First-principles data

GGA-PBE gives the AgCuNiSn (110) surface [F4̄3m, No. 216] (t_film = 4.4 Å) an electron work function of 4.20 eV. GGA-PBEsol gives the CdZnSSe (112̄0) surface [P3m1, No. 156] (t_film = 4.0 Å) a specific surface energy of 0.26 J m-2. r²SCAN predicts that the BeZn₂S₃ (112̄0) surface [P3m1, No. 156] (t_film = 5.5 Å) has a specific surface energy of 0.55 J m-2. GGA-PBEsol predicts that Ni3Fe [I4/mmm] has a unit cell dimension a of 3.485 Å and a cell parameter along the c axis of 6.973 Å.